* a-GeS2, reaction Ge-S + HBr → Ge-Br + H-S of one molecule with one Ge-S bond, one representative site, d(Ge–S) = 2.27 Å, ∠Ge–S–Ge = 82°, attacked Ge bound to 4 S, leaving S to 2 Ge: rev-vdW-DF2 on r²SCAN+rVV10 geometries (remark: barely checked against measurements; a learned potential made the glass; probably about 0.2 eV too low, to judge by coupled cluster on molecules) transition-state energy (relative to the free gas and the empty glass) 0.59 eV, activation barrier (from the molecule's lowest state beside the bond) 0.93 eV
* amorphous In-Zn mixed oxide with a molar In-to-Zn ratio of 1:5, O atom (bonded to 1 In and 3 Zn; 2.81 Å from the defect) at an O vacancy (charge 0; the missing O was bonded to 2 In and 2 Zn; nearest metals In at 1.5 Å, Zn at 2.0 Å, In at 2.5 Å, Zn at 2.5 Å and Zn at 3.3 Å): r2SCAN (remark: not checked against measurements; a learned potential made the glass; includes a lasting rearrangement of the glass; with the core hole its sign may differ) initial-state O 1s binding-energy shift (relative to its element's mean in the defect-free film) -0.14 eV, initial-state O 1s binding-energy shift (relative to the same atom without the defect) 0.29 eV
* α-cristobalite SiO2(101) surface with 2.4 OSi(CH3)3 and 2.4 OH groups per nm², surface C atom (bonded to 3 H, and to Si of the adsorbate; 2.0 Å below the adsorbate-free surface's top heavy atom) beside reacted SiF2 (turned into CH3F2Si (with CH3 from the slab, on Si)), surface coverage 0.61 nm⁻²: r²SCAN+rVV10 (remark: one of several forms of this termination; other products may be lower) bond length C-H 1.09 Å, bond length C-Si (to the adsorbate) 1.84 Å
* GaAl3P4 (P-43m), S on P's site, an ordered alloy, with the pure elements as reservoirs: HSE06 (remark: not checked against measurements) formation energy with Fermi level in mid gap -0.54 eV, most stable charge with Fermi level in mid gap 1 e, formation energy with Fermi level at valence band top (charge +1) -1.70 eV
* amorphous In-Zn mixed oxide with a molar In-to-Zn ratio of 5:1, O atom (bonded to 3 In at 2.07 to 2.20 Å), quenched sample no. 7, free of defects: r²SCAN with semicore states (remark: such values missed their lab check; a learned potential made the glass; the sign means little, as η is near 1) quadrupole coupling C_Q of ¹⁷O 3.28 MHz
* the gas-phase protolysis Pt(CH3)Cl(CO)2 + HCl → PtCl2(CO)2 + CH4: transition-state theory with Eckart tunneling on r²SCAN-D4//ωB97X-D3(BJ) (remark: the same calculation in ωB97M-V missed its lab check on rates) log10 of the rate constant in cm³ molecule⁻¹ s⁻¹ (100 °C, high-pressure limit) -28.7, log10 of the rate constant in cm³ molecule⁻¹ s⁻¹ (200 °C, high-pressure limit) -25.4, log10 of the rate constant in cm³ molecule⁻¹ s⁻¹ (300 °C, high-pressure limit) -23.3, log10 of the rate constant in cm³ molecule⁻¹ s⁻¹ (400 °C, high-pressure limit) -21.7
* the reaction IrO* → Ir* + O* on Ir(100): harmonic transition-state theory on optB88-vdW//rev-vdW-DF2 (remark: the same calculation in rev-vdW-DF2 missed its lab check on barriers; a much lower path may exist) log10 of the forward rate constant in s⁻¹ (200 °C) -4.5, log10 of the forward rate constant in s⁻¹ (300 °C) -1.5, log10 of the forward rate constant in s⁻¹ (400 °C) 0.6, log10 of the backward rate constant in s⁻¹ (300 °C, per site at unit coverages) 6.1
* 3C-SiC:In (F-43m, [In] = 1.8×10²¹ cm⁻³, 3.7% of C sites), periodically repeated neutral dopants, lattice constants fixed at the undoped r2SCAN values, no SOC: HSE06 on r²SCAN geometries (remark: not checked against measurements; dopant states pin the Fermi level, so the carrier count is an estimate) theoretical mean energy of the second-lowest majority-spin In p level in the gap (above the valence band edge) 1.91 eV, theoretical bottom of the second-lowest majority-spin In p level in the gap (above the valence band edge) 1.72 eV
* (Se_S–V_S) pair, both in one S plane, in free-standing trigonal-prismatic (2H) monolayer WS2: HSE06 (remark: such values missed their lab check) transition level above valence band (0/-1) 1.99 eV, transition level below conduction band (0/-1) 0.37 eV, transition level relative to the vacuum level (0/-1) -4.12 eV
* 4H-SiC (P63mc), C(i)-O(i) pair, total magnetic moment 1 μB for q = -1 and 0 μB for q = -2: DD-r²SCAN (remark: such values missed their lab check) emission width at 0 K (hole capture at charge -2) 0.36 eV
* single interstitial Nb atom in a-Si3N4, in charge state +4, E_F = (E_VBM + E_CBM)/2, averaged over the most favourable site per cell: r2SCAN (remark: not checked against measurements; a learned potential made the glass; the guest binds to a flaw of the glass in some cells) solution energy (against bulk Nb) 5.05 eV, solution energy (against a free Nb atom) -1.37 eV
* a-Si:H with 10 at.% H (H12Si108 model), reaction Si-H + CH3OH → Si-OCH3 + H2 of one molecule with one Si-H bond, d(Si–H) = 1.49 Å for a single typical bond, attacked Si: 1 H, 3 Si, leaving H: 1 Si: rev-vdW-DF2 on r²SCAN+rVV10 geometries (remark: barely checked against measurements; a learned potential made the glass; probably about 0.2 eV too low, to judge by coupled cluster on molecules) activation barrier (from the molecule's lowest state beside the bond) 2.09 eV
* stibnite Sb2S3 (Pnma), point defect Sc(Sb), substitutional on Wyckoff letter c (multiplicity 4), sulfur coordination number 5, mean neighbour distance 2.70 Å: DD-RSH-CAM (remark: less sure for a partly filled d or f shell) transition level above valence band (+2/0) 0.47 eV, transition level below conduction band (+2/0) 1.35 eV, transition level above valence band (0/-2) 1.45 eV, transition level below conduction band (0/-2) 0.37 eV
* amorphous In-Zn oxide (In:Zn = 1:3), In atom (bonded to 5 O; 3.41 Å from the defect) at two interstitial H from a split H2 (charge 0; as one H on metal and a hydroxyl; the metals nearest to either H are Zn at 1.6 Å, Zn at 1.7 Å, Zn at 2.5 Å, Zn at 2.5 Å and In at 2.7 Å): HSE06 on r²SCAN geometries (remark: such values missed their lab check, which had only other elements; a learned potential made the glass; includes a lasting rearrangement of the glass) quadrupole coupling C_Q of ¹¹⁵In 239 MHz
* perovskite modification of LaLuO3, monodomain Pnma phase, (110) film biaxially strained by +2%, pseudocubic setting with a ≤ b, fixed-strain response at 0 K: PBEsol (remark: not checked against measurements) lowest principal static permittivity 26.6, middle principal static permittivity 29.6, highest principal static permittivity 36.4
* initially clean cubic TaN(100) after adsorption of 15.6 O atoms per nm², reaction O(g) → O(surface), simulation cell with a 0.77 nm² cross-section parallel to the surface: r²SCAN+rVV10 (remark: not checked against measurements; a rebuilt layer, which a real surface needn't reach; r2SCAN+rVV10's magnetism here may be an artefact; the slab may be too thin; the starting surface has a lower form) mean reaction energy (from zero up to this coverage) -7.20 eV
* H-covered AlN(0001)-2×2 with N adatoms, neutral As atom on N's site, calculated in a cell of 1.00 square nanometers: r²SCAN+rVV10 (remark: charges from the smooth valence density) Bader charge of the As atom (in the sixth atomic layer) -2.22 e
* bare AlN(10-10), ordered monolayer of the thiol C6HF5S (R-SH → RS* + H*, R = pentafluorophenyl, H* on a surface anion), 2.59 molecules per nm², 2 per cell: r²SCAN+rVV10 on rev-vdW-DF2 geometries (remark: not checked against measurements) reaction energy per molecule (from the uncoated surface and the gas, negative if favourable) -3.85 eV
* hydroxylated anatase TiO2(001) surface (4.7 terminal OH/nm²), C atom (in C5H5Mg; bonded to H, 2 C and Mg; one of 5 alike) of the adsorbed product of the step O-H* + MgCp2 → O-Mg(C5H5)* + CpH, surface coverage 0.78 nm⁻²: PBEsol ΔSCF on r²SCAN+rVV10 geometries (remark: not checked against measurements; the real surface's full reconstruction is left out; the product may have lower forms) core-level C 1s binding-energy shift (relative to C bonded to H, 2 C and Mg in gaseous MgCp2) -1.29 eV
* beta-Ga2O3, N(O)-V(Ga) pair, Ga site: 4-fold O coordination, mean distance 1.84 Å, O site: 3-fold Ga coordination, mean distance 1.87 Å, net moment 2 μB (q = 0) and 1 μB (q = -1): HISS + one-dimensional multiphonon theory with HSE06 coupling (remark: one charge is never the lowest (negative U); such values missed their lab check badly, and real capture can be far faster) direct multiphonon capture cross-section at 300 K (electron capture at charge 0) 1.2e-15 cm²
* bare Pd(111), Si atom (in SiH; bonded to H, and to 3 Pd of the surface) of the adsorbed product of the step SiH4 → SiH3* + H*, coverage 0.95 per nm²: PBEsol ΔSCF on r²SCAN+rVV10 geometries (remark: not checked against measurements; the product may have lower forms) core-level Si 2p3/2 binding-energy shift (relative to Si bonded to 4 H in gaseous SiH4, after adding the adsorbate-free surface's work function) -1.78 eV
* gaseous MoCl5(OSiMe3)⁻, doublet, anion of: pentachloro(trimethylsiloxo)molybdenum: ωB97X-D3(BJ) Hirshfeld charge on the Mo atom 0.69 e, least positive Hirshfeld charge on one Cl atom -0.31 e, most positive Hirshfeld charge on one Cl atom -0.27 e, Hirshfeld charge on the trimethylsiloxo ligand -0.20 e, Hirshfeld spin population on the Mo atom 0.81, lowest Hirshfeld spin population on one Cl atom -0.01
* InP, point defect Ta(In), total magnetic moment 1 μB for q = +1 and 2 μB for q = 0: DD-r²SCAN transition level above valence band (+1/0) 0.92 eV, transition level below conduction band (+1/0) 0.56 eV
* substitutional Pd at the Mo site 0.1 Å below the Mo/Si-terminated (110) surface of tetragonal MoSi2: rev-vdW-DF2 height of Pd above the clean surface's top atoms -0.27 Å, displacement of Pd from the lattice site 0.17 Å, distance from Pd to the nearest Si 2.46 Å, Bader charge of Pd -0.78 e, largest displacement of a host atom 0.11 Å